[rev-vdW-DF2] VTiNbTaO8 (space group Cm, no. 8) (remark: doubtful: it includes the strain energy of another functional's geometry): mixing energy relative to Nb2TiVO8 and Ta2TiVO8 in the Cm structure = 0.473 meV/atom
[PBEsol] W6C5 (space group C2/m, no. 12), (010) face, slab thickness = 9.1 Å: E_surf = 3.06 J/m²
[PBEsol] rock-salt HfN (space group Fm-3m, no. 225), neutral V(N), Hf-rich environment, 32 atoms per supercell: formation enthalpy = -0.38 eV
[PBEsol] Fe2Si (space group I4/mmm, no. 139), (001) face, slab thickness = 4.4 Å: N(E) within ~0.2 eV of E_F = 1.100 states/eV per atom, spin polarization near E_F = -46.70 %, maximum local spin moment = 2.023 Bohr magnetons
[r2SCAN] LuLaO3 (space group P2_1/m, no. 11), (001) face, slab thickness = 13.3 Å: E_surf = 1.85 J/m²
[PBE] ordered Sn0.125Si0.375Ge0.5 (space group P3m1, no. 156): N(E) within ~0.4 eV of E_F = 0.094 states/eV per atom
[PBE] SnPb3Ge4 (space group Amm2): mass density = 6.564 g/cm3, average nearest-neighbor distance = 2.745 angstrom, lattice parameter a = 4.513 angstrom, b-axis length = 9.033 angstrom, c-axis lattice parameter = 12.79 angstrom, average distance from Pb to its 4 nearest neighbors = 2.780 angstrom
[PBEsol] ReIrLi2O6 (space group R3, no. 146), neutral Li(i), supercell size: 40 atoms (remark: doubtful): net magnetic moment of the simulation cell (spin only) = 0.342 Bohr magnetons, maximum local spin moment = 0.056 Bohr magnetons
[rev-vdW-DF2] FeRuCl6 (space group R3, no. 146), 2D slab, 2-layer (remark: doubtful): WF = 6.50 eV
[MACE-MPA-0+D3(BJ) (machine-learned potential)] zinc-blende GaSb: volume per atom = 28.7 A^3/atom
[r2SCAN] ordered CoGe0.5Si0.5 (space group P2_1, no. 4), Sb(Si) (next to 7 Co, 5 Ge and 1 Si), 25% Sb doping: lattice parameter a = 4.537 angstrom, b-axis length = 4.553 angstrom, c-axis lattice parameter = 9.256 angstrom, ⟨d⟩ from the doped site to its 13 NNs = 2.718 angstrom, volumetric strain based on volume per atom = 6.204 %
[SevenNet-0 (machine-learned potential)] rock-salt RbF (space group Fm-3m, no. 225), (001) face, slab thickness = 17.2 Å: E_surf = 0.15 J/m²
[PBE0@PBE] zinc-blende SiGe (space group F-43m): calculated bandgap energy = 1.75 eV [lab value: Si0.5Ge0.5 (alloy, amorphous): optical gap = 1.43 eV (film, hydrogenated a-Si,Ge:H, about 50 at.% Ge, magnetron sputtered, Tauc plot)]
[r2SCAN] AlLiNa2H6 (space group Fm-3m, no. 225), Zn(Li), substitution level 1/4: lattice parameter a = 7.330 angstrom, ⟨d⟩ from the doped site to its 6 NNs = 1.888 angstrom
[MACE-MPA-0+D3(BJ) (machine-learned potential)] Al3GaP4 (space group P-43m): volume per atom = 20.2 A^3/atom
[PBEsol] TiAg2BaSe4 (space group I222, no. 23), (010) face, slab thickness = 11.2 Å: calculated minimum direct band gap = 0.680 eV
[r²SCAN+D3(BJ)-ATM] Zn3CdMg2O6 (space group P31m, no. 157): electron band mass = 0.25 m_0
[PBE+D3] ordered Mg0.25Zn0.75O (space group Amm2, no. 38), (010) face, slab thickness = 7.9 Å: electron affinity χ = 5.80 eV
[PBEsol] ordered Ga0.5Al0.5N (space group R3m, no. 160): volume per atom = 10.9 A^3/atom
[PBEsol] AlZr2C MAX phase (space group P6_3/mmc, no. 194), neutral Al(Zr), 32 atoms per supercell, pure elements as reference: formation enthalpy = 2.10 eV
[PBEsol] CoPtNiAl3 (space group Amm2), (010) surface, 6.2 Å film: WF = 4.91 eV
[SevenNet-0 (machine-learned potential)] Co2Pd (space group Immm), (100) surface, 5.2 Å film: E_surf = 2.27 J/m²
[optB88-vdW] Ti2SiGe (space group Pm), Zn substituting for Si (site 1 of 4), 1 in 8: N(E) within ~0.4 eV of E_F = 0.584 states/eV per atom
[PW91] rutile SnO2 (space group P4_2/mnm, no. 136): calculated bandgap energy = 1.02 eV [lab value: band gap = 3.6 eV (tetragonal)]
[optB88-vdW] Al2AsSb (space group R3m), (11-20) surface, 10.5 Å film: IP = 5.21 eV
[PBEsol] Ti4C3N (space group Pm-3m), F substituting for N, 1 in 4: substitution energy E_sub = -0.88 eV
[PBE] ordered In0.5Ga0.5AlO3 (space group R3, no. 146): calculated largest eigenvalue gap in the neighborhood of the Fermi level = 3.027 eV, calculated gap between the highest occupied and lowest unoccupied levels = 3.027 eV
[r2SCAN] ordered MoS1.5Se0.5 (space group P2_1/m, no. 11), 2D slab, 1L (remark: doubtful: it includes the strain energy of another functional's geometry): formation energy from the elements = -0.91 eV/atom
[PBEsol] B2NP (space group R3m), (11-20) surface, 5.8 Å film: IP = 5.36 eV
[PET-OMat-S (machine-learned potential)] ordered In0.25Al0.75Sb (space group Amm2, no. 38), neutral Al(In), 32 atoms per supercell, pure elements as reference: formation enthalpy = -0.16 eV
[r2SCAN] CsI (space group Fm-3m), (001) surface, 15.3 Å film (remark: doubtful: it includes the strain energy of another functional's geometry): E_surf = 0.08 J/m²
[PBEsol+D3] ordered BiSbS1.5Se1.5 (space group Cm, no. 8): calculated largest eigenvalue gap in the neighborhood of the Fermi level = 0.298 eV, calculated gap between the highest occupied and lowest unoccupied levels = 0.298 eV